Computed values

crystal & symmetry & theory & bulk modulus B [GPa] & experimental value \\
\hline
alpha-magnesium & - & MEAM (force field) & 37 & bulk modulus = 35.3 GPa (hexagonal, single crystal, 300 K, derived from measured stiffnesses, Voigt and Reuss averages equal, single-crystal elastic constants) \\
rhombohedral germanium telluride & - & DFT (PBEsol) & 41 & bulk modulus = 49.9 GPa \\
LuCu$_2$Tl & Fm-3m, No. 225 & vdW-DF-cx & 107 & - \\
Hf$_2$Ti$_2$CrC$_5$ & R-3m, No. 166 & PET-OMat-S (machine-learned potential) & 231 & - \\